Simulation summary

formula, symmetry, system, method, remark, result
As2BaLi4, "R-3m, #166", -, DFT-PBEsol, -, elastic stiffness coefficient c13 12.06 GPa; elastic stiffness coefficient c33 85.97 GPa; elastic stiffness coefficient c44 23.61 GPa; isotropic Poisson ratio (VRH) 0.186; polycrystalline longitudinal sound velocity 4.568 km s⁻¹; polycrystalline shear wave velocity 2.837 km s⁻¹
RePt5, Cmmm, -, SOGGA, -, volume 14.7 A^3/atom
IrTa, "P4/mmm, #123", -, DFT-PBEsol, -, elastic stiffness coefficient c13 222.9 GPa; elastic stiffness coefficient c33 505.1 GPa; elastic stiffness coefficient c44 150.6 GPa; isotropic Poisson ratio (VRH) 0.323; polycrystalline longitudinal sound velocity 4.837 km s⁻¹; polycrystalline shear wave velocity 2.473 km s⁻¹
Ga2InP3, "Imm2, #44", -, DFT-HSE06, -, computed lowest direct bandgap 2.090 eV
Ni3W, "Pm-3n, #223", -, DFT (LDA), -, density of states within about 0.2 eV of the Fermi energy 0.238 states/eV per atom
CdMn2O6Ti, "R3, #146", -, N12-SX, doubtful, m_e* 3.03 m0
Ba2Rh2Zn, R-3m, -2.4% biaxial strain in the (0001) plane, HISS, -, volume 32.1 A^3/atom
Al4NbTi3, "Pm, #6", -, DFT-PBEsol, -, lowest zone-centre optic mode frequency (negative when imaginary) 147.9 1/cm
LuN4Zr3, "Pm-3m, #221", -, DFT-PBEsol, without LO-TO splitting, maximum zone-center phonon frequency (no LO-TO splitting) 523 1/cm
AuNb, "P4/mmm, #123", -, HISS, -, Debye temperature from elastic wave velocities 320.7 K
Ag4LaZn, "Cmmm, #65", -, DFT-HSE06, -, computed band gap 0.00 eV
Al5Ir, "Pmmm, #47", +2.4% biaxial strain in the (010) plane, DFT-r2SCAN, -, density of states within about 0.2 eV of the Fermi energy 0.335 states/eV per atom; energy relative to the unstrained structure 10.96 meV atom⁻¹; average in-plane stress (tensile positive) 4.713 GPa
CuV, "Cmmm, #65", on the lattice of VIr, DFT-r2SCAN, -, density of states within about 0.2 eV of the Fermi energy 1.322 states/eV per atom; average Fermi velocity 1.815 10⁵ m/s
Mn2OsSi, "Pmmm, #47", -, DFT-PBEsol, doubtful, a-axis lattice constant 2.891 Å; b 4.022 Å; cell parameter along the c axis 4.107 Å; density ρ 11.41 g cm⁻³; average nearest-neighbor distance ⟨d_NN⟩ 2.477 Å; shortest Os–neighbor distance in the first coordination shell 2.477 Å
MgZnO2, I41/amd, -, DFT-r2SCAN, -, formation enthalpy -2.26 eV atom⁻¹
Al2As2CdO2Zn, "P21, #4", -, DFT-PBEsol, -, directionally averaged hole effective mass (harmonic mean) 0.607 m0; Voigt–Reuss–Hill shear modulus 26.25 GPa; Young's modulus E in the Hill approximation 70.94 GPa; ω_max(Γ) of the simulation cell 654.5 1/cm; mixing enthalpy with respect to Pca21 ZnAlAsO and Pca21 CdAlAsO -2.031 meV atom⁻¹; isotropic Poisson ratio (VRH) 0.351
AlMn, "Pm-3m, #221", +1.6% biaxial strain in the (110) plane, DFT-r2SCAN, -, magnetic moment per atom 1.67 μB per atom
Nb3Pt2Ta5, "Amm2, #38", -, rev-vdW-DF2, -, computed band gap 0.00 eV
O6ScTaZr, "P42nm, #102", -, DFT-HSE06, -, lowest zone-centre optic mode frequency (negative when imaginary) 68.31 1/cm
Ba3MgO, "Pm-3m, #221", -, DFT-r2SCAN, -, λ_e-ph 0.565; electron mean free path λ (300 K) 4.004 nm
BeCd3Te4, P-43m, -, DFT-PBEsol, -, volume 30.7 A^3/atom
AgAl2MgSr, "Imm2, #44", on the lattice of SrMgInAl2, TPSS, -, density of states within about 0.2 eV of the Fermi energy 0.534 states/eV per atom
BaInN, P4/nmm, -, PET-MAD-S 1.6 (machine-learned potential), without LO-TO splitting, maximum zone-center phonon frequency (no LO-TO splitting) 576 1/cm
Au4Cd3GaMg4, "P-43m, #215", -, MACE-MPA-0 (machine-learned potential), -, Voigt–Reuss–Hill shear modulus 9.94 GPa; Young's modulus E in the Hill approximation 27.99 GPa; elastic stiffness coefficient c11 63.22 GPa; elastic stiffness coefficient c12 44.61 GPa; elastic stiffness coefficient c44 10.39 GPa; isotropic Poisson ratio (VRH) 0.408
LaRu2In2B, P4/mmm, -, SCAN, -, density of states within about 0.2 eV of the Fermi energy 0.304 states/eV per atom
InPd, "Pnma, #62", -, DFT-PBEsol, -, density of states within about 0.2 eV of the Fermi energy 0.403 states/eV per atom
LaLiBi2, P4/nmm, -, DFT-r2SCAN, -, lowest zone-centre optic mode frequency (negative when imaginary) 42.46 1/cm
Lu2MoW, "P4mm, #99", -, DFT-r2SCAN, -, density ρ 12.21 g cm⁻³; average nearest-neighbor distance ⟨d_NN⟩ 2.836 Å; a-axis lattice constant 3.273 Å; cell parameter along the c axis 7.996 Å; mean bond length between the Lu site and its 13 nearest neighbours 3.308 Å
Pb6SSe5, "C2/m, #12", +1% biaxial strain in the (100) plane, HISS, -, computed band gap 0.80 eV
BaNiO3, "P63mc, #186", "+2.4% uniaxial strain along [1-100], other dimensions held", DFT-PBEsol, doubtful, "n_avg (long-wavelength limit, mean over directions) 2.493"
Sr2AuAs, Fm-3m, on the lattice of Ba2AuAs, WC, without LO-TO splitting, maximum zone-center phonon frequency (no LO-TO splitting) 109 1/cm
Y2CoRh2Ge, C2/m, -, DFT-PBEsol, -, bulk modulus B_0 149 GPa